bare TiN(100) surface, reaction MoCp2H2 → C10H11Mo* + H* (by C-H scission, with the H going to the surface's N; MoCp2H2 = bis(cyclopentadienyl)dihydridomolybdenum), slab cell with a surface area of 1.16 nm² by r2SCAN+rVV10 -> r(H–N) for the bond formed, product structure 1.04 Å